Simulation summary

CuIrLa (space group No. 74) by BLYP => mean density of states in a window of roughly ±0.2 eV centred on EF 0.481 states/eV per atom
GaAl2B2N5 (space group R3m) by PET-MAD-S 1.6 (machine-learned potential) (remark: without LO-TO splitting) => highest phonon wavenumber at q = 0 (without LO–TO splitting) 1211 cm^-1